When gas-phase Cl-atom elimination from NbCl5(py), leaving NbCl4(py) (py: pyridine) is calculated with B2GP-PLYP-D3(BJ)//ωB97X-D3(BJ) (remark: not checked against measurements), the BDE(0 K) is 3.10 eV. We ran HSE06 on a pair made of a Ti-on-Ga substitution and a Si-on-Ga substitution (Ti(Ga)–Si(Ga)) in monoclinic gallium oxide (charge +1, spin 1/2, on the Ga site with 4 O at a mean 1.84 Å and the Ga site with 6 O at a mean 2.00 Å, about Cs symmetry, nucleus: Ga with 4 O at 1.82 to 1.86 Å, 3.3 Å from the atom with the most spin, mean of 2 alike) and found that its ⁶⁹Ga quadrupole coupling constant is 13.8 MHz, its electric field gradient asymmetry parameter is 0.77, its spin-up minus spin-down electron count in the atom's Voronoi cell is 0.003 electrons, its s-projected spin magnetization within the atom's PAW sphere is 0.002 electrons and its PAW-sphere p spin population of the atom is 0.002 electrons. When the second transition state in the aqueous cleavage of the Si-H bond of Si(GeH3)3-H (a cluster model of SiGe) by OH⁻ with N(CH3)4⁺ (3 further explicit waters, etchant at 1 mol/L, its parts already together, associative path; at this point: Si-H breaks and H transfer) is calculated with B3LYP-D4/C-PCM, the Si(central)–H(leaving) bond length is 2.194 angstrom and the imaginary frequency magnitude is 652 cm^-1. When the solution-phase reaction SiF2(OH)(CH3) + NH2OH → CH4 + SiF2(OH)(ONH2) (solvent: water) (un-ionized molecules at 1 M in pure water, without explicit solvation) is calculated with LC-ωPBE-D3(BJ)/SMD//B3LYP-D4 (remark: checked against only a few measurements), the Gibbs free energy of reaction at 25 °C is -61.5 kJ/mol. When the removal of one surface atom as ZrCl4(g) on rearranged form of bare monoclinic ZrO2(001), after adsorbing 11.2 HCl per nm² (1.07 nm² cell) is calculated with rev-vdW-DF2//r2SCAN+rVV10 (remark: not checked against measurements; a rebuilt layer, which a real surface needn't reach; an upper bound), the lowest removal energy found among the sites, with any ligands supplied by the surface is 1.14 eV. When CF3C(O)CC(CF)O* → CC(O)CC(CF3)O* + F* on Al/Cu-terminated θ-CuAl2(101) is calculated with optB88-vdW//rev-vdW-DF2 (remark: the same calculation in rev-vdW-DF2 missed its lab check), the Ea from the adsorbed reactant is 0.27 eV. We ran r2SCAN on interstitial O in the near-interface region of the Al2O3/Ga-terminated GaAs(001) system (1.0 Å into the amorphous Al2O3 from interface 2, the lower cation-terminated (001) face of GaAs against Al2O3, bonded to 1 Al + 2 Ga at charge +2, bonded to 1 Al + 2 Ga at charge -2, Fermi level at the VBM of GaAs, against O2 molecules) (remark: one site in one model; includes a wider rearrangement of the stack; the defect moves or rebonds away from this site; not converged with the cell's size; not checked against measurements) and found that its formation energy, charge state 0 is -1.95 eV. We ran r2SCAN with HSE06 band edges on Pd on Ta's site in ferroelectric LiTaO3 (space group R3c) (in the growth that favours it most, with chemical potentials relative to the elements of -0.08 eV for Pd and -8.51 eV for Ta) (remark: an unsure finite-size correction; not checked against measurements) and found that its formation energy in the -5 charge state with the Fermi level at the valence band maximum is 21.19 eV. When a surface Si atom (bonded to 3 C, and to Cl of the adsorbate; 0.1 Å below the adsorbate-free surface's top heavy atom) beside intact adsorbed SiMe3Cl on bare 4H-SiC(11-20) (coverage 0.93 per nm²) is calculated with r2SCAN ΔSCF on r2SCAN+rVV10 geometries (remark: its lab check passed, but had no case like this; at best metastable, as a reacted form is lower), the EB(Si 2p3/2) (adsorbate-free surface E_vac = 0, calibrated to one experimental line) is 105.88 eV, the EB(Si 2p3/2) − EB(substrate Si 2p3/2) is 0.35 eV, the initial-state contribution to the substrate-referenced silicon 2p3/2 binding-energy shift is 0.26 eV and the final-state (screening) contribution to the Si 2p3/2 binding energy shift from the substrate line is 0.09 eV. We ran r2SCAN+rVV10 on a Cu-on-Ge substitution (Cu(Ge)) in cristobalite-like germanium diselenide (space group No. 122) (remark: the spin is unsure) and found that its unpaired-electron count n_unp at a net charge of +2 is 1, its unpaired-electron count n_unp at a net charge of -2 is 1, its unpaired-electron count n_unp at a net charge of -3 is 0.0, its local magnetic moment on the Cu atom in charge state +2, within its PAW sphere is 0.22 Bohr magnetons and its local magnetic moment on the Cu atom in charge state -2, within its PAW sphere is 0.33 Bohr magnetons. We ran HSE06-D3(BJ)//r2SCAN+rVV10 with a ωB97M-V cluster correction on the reaction N-SiMe(NMe2)2* + NH3 → N-SiMe(NH2)(NMe2)* + HNMe2 (co-reactant's ligand exchange; following N-H* + SiMe(NMe2)3 → N-SiMe(NMe2)2* + HNMe2; the grafted Si is bonded to one NH of the surface) on β-Si3N4(0001) with NH2 at 6.0 × 10¹⁴ cm⁻² and NH at 6.0 × 10¹⁴ cm⁻² (simulation box cross-sectional area: 1.50 nm2) (remark: r2SCAN+rVV10 missed its lab check on barriers) and found that its energy barrier relative to the adsorbed reactants is 1.81 eV, its ETS relative to the separated reactants is 1.42 eV and its reverse barrier from the adsorbed products is 1.75 eV. We ran binary-encounter-Bethe (BEB) theory on G0W0 levels//ωB97X-D3(BJ) on gaseous Rh(CO)(NO) (name: carbonyl(nitrosyl)rhodium) (remark: not checked against measurements) and found that its total electron impact ionisation cross-section at 70 eV is 12.9 Å², its total electron impact ionisation cross-section at 100 eV is 12.9 Å², its total electron impact ionisation cross-section at 200 eV is 10.9 Å², its total electron impact ionisation cross-section at 500 eV is 6.71 Å² and its total electron impact ionisation cross-section at 1000 eV is 4.15 Å².